Calculations on Ag<sub>5</sub>AuCl<sub>6</sub> [R3, #146] with GFN1-xTB (tight binding) yield a reciprocal of the direction-averaged inverse hole effective mass of 1.960 m_0, a modulus of rigidity (Hill average) of 5.42 GPa, a polycrystalline Young's modulus (Hill) of 15.59 GPa, an elastic stiffness constant C<sub>11</sub> of 47.58 GPa and an elastic stiffness constant C<sub>12</sub> of 38.37 GPa.

Calculations on MgO<sub>6</sub>Zn<sub>5</sub> [P-3m1, #164] (-3% uniaxial strain along [11-20]) with WC yield a reciprocal of the direction-averaged inverse hole effective mass of 1.031 m_0, a strain energy E<sub>s</sub> of 6.921 meV per atom and a stress along the uniaxial loading direction (positive for tension) of -7.928 GPa.

Calculations on Cd2MgZnS4 [P2221] with DFT (PBEsol) yield a reciprocal of the direction-averaged inverse hole effective mass of 0.411 m_0.

With DFT (PBEsol), we obtain for Ge<sub>3</sub>N<sub>8</sub>Zr<sub>3</sub> [Imm2, #44] (remark: doubtful) a reciprocal of the direction-averaged inverse hole effective mass of 0.825 m_0.

Calculations on Sb2Te2S [R3m] with RPBE+D3 yield a reciprocal of the direction-averaged inverse hole effective mass of 0.218 m_0.

With r2SCAN meta-GGA, we obtain for BrHg [I4/mmm, #139] (-0.8% uniaxial strain along [100]) (remark: doubtful) a reciprocal of the direction-averaged inverse hole effective mass of 0.716 m_0.

Calculations on ordered Hf<sub>0.75</sub>Zr<sub>0.25</sub>O<sub>2</sub> [P-4m2, #115] (+1% biaxial strain in the (110) plane) with DFT (PBE) (remark: doubtful) yield a reciprocal of the direction-averaged inverse hole effective mass of 1.286 m_0.

Calculations on ordered AlP<sub>0.25</sub>As<sub>0.75</sub> [Pmm2, #25] (+3% biaxial strain in the (001) plane) with r²SCAN+D3(BJ) yield a reciprocal of the direction-averaged inverse hole effective mass of 0.283 m_0, a strain energy E<sub>s</sub> of 14.43 meV per atom and a half-trace of the in-plane stress tensor (compression negative) of 3.415 GPa.

With GFN1-xTB (tight binding), we obtain for a sheet of Pt4SeS7 (+2% biaxial strain in its plane) a reciprocal of the direction-averaged inverse hole effective mass of 1.642 m_0, a strain energy E<sub>s</sub> of 7.128 meV per atom and an average in-plane stress σ<sub>2D</sub> (+ tensile, − compressive) of 1.469 N/m.

With DFT (PBEsol), we obtain for Ge<sub>3</sub>O<sub>8</sub>W [C2, #5] (remark: doubtful) a reciprocal of the direction-averaged inverse hole effective mass of 7.447 m_0.

With PBE+D3(BJ), we obtain for PtS<sub>4</sub>Sn [P2/m, #10] (+2% biaxial strain in the (001) plane, other dimensions held) a reciprocal of the direction-averaged inverse hole effective mass of 0.558 m_0, a strain energy E<sub>s</sub> of 5.643 meV per atom and a half-trace of the in-plane stress tensor (compression negative) of 2.248 GPa.

With r2SCAN meta-GGA, we obtain for ClK a reciprocal of the direction-averaged inverse hole effective mass of 1.741 m_0 and a melting point of 950.7 K. As measured, ClK (Fm-3m) has a melting point of 770 °C (rock-salt).

With DFT (PBEsol), we obtain for ordered Sn<sub>0.5</sub>Si<sub>0.5</sub>O<sub>2</sub> [P2<sub>1</sub>, #4] (+2% biaxial strain in the (001) plane) (remark: doubtful) a reciprocal of the direction-averaged inverse hole effective mass of 5.284 m_0.

With optB88-vdW, we obtain for BGaInN<sub>3</sub> [P3m1, #156] a reciprocal of the direction-averaged inverse hole effective mass of 0.383 m_0.

Calculations on ordered W<sub>0.25</sub>Mo<sub>0.75</sub>S<sub>0.75</sub>Se<sub>1.25</sub> [P3m1, #156] with DFT-LDA (remark: doubtful: the gap is so narrow that the bands may be inverted) yield a reciprocal of the direction-averaged inverse hole effective mass of 0.981 m_0.

Calculations on Li2TaNbO6 [Pmm2] with WC (remark: doubtful) yield a reciprocal of the direction-averaged inverse hole effective mass of 1.671 m_0.

Calculations on a nanosheet of Mo<sub>2</sub>NbReS<sub>8</sub> (+1% biaxial strain in its plane) with DFT (PBE) yield a reciprocal of the direction-averaged inverse hole effective mass of 3.334 m_0, a strain energy E<sub>s</sub> of 2.965 meV per atom and an average in-plane stress σ<sub>2D</sub> (+ tensile, − compressive) of 1.564 N/m.

Calculations on HfO<sub>4</sub>Si [Pmc2<sub>1</sub>, #26] with DFT (PBE) (remark: doubtful) yield a reciprocal of the direction-averaged inverse hole effective mass of 2.259 m_0.

Calculations on ordered SnS<sub>1.25</sub>Se<sub>0.75</sub> [R3m, #160] (+1.6% biaxial strain in the (0001) plane, other dimensions held) with DFT (PBE) (remark: doubtful) yield a reciprocal of the direction-averaged inverse hole effective mass of 0.892 m_0.

With DFT (PBEsol), we obtain for ordered GaTe<sub>0.25</sub>Se<sub>0.5</sub>S<sub>0.25</sub> [Cm, #8] (+1.2% biaxial strain in the (001) plane) a reciprocal of the direction-averaged inverse hole effective mass of 0.291 m_0.

With r²SCAN+rVV10, we obtain for β-quartz O<sub>2</sub>Si (-2.4% biaxial strain in the (0001) plane, other dimensions held) (remark: doubtful) a reciprocal of the direction-averaged inverse hole effective mass of 2.233 m_0.

With r2SCAN meta-GGA, we obtain for O<sub>4</sub>SiTi [P6<sub>3</sub>mc, #186] (remark: doubtful) a reciprocal of the direction-averaged inverse hole effective mass of 1.814 m_0.

With r2SCAN meta-GGA, we obtain for ordered Sc<sub>0.25</sub>Ga<sub>0.25</sub>Al<sub>0.5</sub>N [Cm, #8] a reciprocal of the direction-averaged inverse hole effective mass of 2.319 m_0.

With DFT (PBE), we obtain for CdO<sub>6</sub>SnZn<sub>4</sub> [Cm, #8] (remark: doubtful: the gap is so narrow that the bands may be inverted) a reciprocal of the direction-averaged inverse hole effective mass of 1.783 m_0.

With revPBE, we obtain for BiO<sub>6</sub>Sr<sub>2</sub>Ta [Pmm2, #25] (remark: doubtful) a reciprocal of the direction-averaged inverse hole effective mass of 1.165 m_0.

With DFT-LDA, we obtain for W5S6Se4 [Cm] (-2.4% biaxial strain in the (001) plane, other dimensions held) a reciprocal of the direction-averaged inverse hole effective mass of 0.751 m_0.

With LDA+SOC, we obtain for a nanosheet of ordered GeSe<sub>0.5</sub>Te<sub>0.5</sub> (+1% uniaxial strain in its plane, at right angles to a shortest lattice vector) a reciprocal of the direction-averaged inverse hole effective mass of 0.260 m_0.

Calculations on N<sub>2</sub>SiZn [R3m, #160] with RPBE+U yield a reciprocal of the direction-averaged inverse hole effective mass of 0.671 m_0.

Calculations on CdO<sub>6</sub>SnTi<sub>2</sub> [R3, #146] with DFT-LDA yield a reciprocal of the direction-averaged inverse hole effective mass of 2.736 m_0.

Calculations on InAlP2 [P-4m2] with DFT (PBE) yield a reciprocal of the direction-averaged inverse hole effective mass of 0.244 m_0.

With DFT (PBE), we obtain for Cs<sub>2</sub>Ge<sub>3</sub>O<sub>9</sub>Ti [P6<sub>3</sub>/m, #176] (-0.75% biaxial strain in the (0001) plane) a reciprocal of the direction-averaged inverse hole effective mass of 3.863 m_0, a strain energy E<sub>s</sub> of 0.821 meV per atom and a half-trace of the in-plane stress tensor (compression negative) of -0.849 GPa.

With rev-vdW-DF2, we obtain for InS [C2/m] (+1% biaxial strain in the (001) plane) a reciprocal of the direction-averaged inverse hole effective mass of 0.296 m_0.